Computed values

We ran BEEF-vdW on rev-vdW-DF2 geometries on an ordered monolayer of the amine C12H27N (R-NH2 → RNH2*, R = dodecyl) on α-Al₂O₃ (surface orientation (0001), no adsorbates) (5.11 molecules per nm², 1 per cell) (remark: this kind of calculation missed its lab check; such changes were mostly too negative) and found that its coating-induced vacuum level shift without band bending is -3.71 eV. We ran HISS on an O vacancy near the SiO₂/Si(001) interface (model 2) (1.4 Å into the Si from interface 1, total charge 0, reaction: Si-Si + H2 → Si-H + H-Si) (remark: one path at one site in one model; may include a change elsewhere in the stack; not checked against measurements) and found that its reverse barrier is 2.16 eV.